Computed values

Q: What does DFT (r2SCAN) give for the phosphorus-containing Σ = 3 (111)[1$\bar{1}$0] symmetrical tilt (coherent twin) boundary in face-centred cubic Rh (replacing Rh, 5.33 solute atoms per nm²)?
A: The shortest P-Rh contact is 2.49 Å, the net atomic charge of the P solute from Bader analysis is -0.10 e and the segregation-induced normal expansion of the grain boundary, relative to the undecorated boundary is -0.08 Å.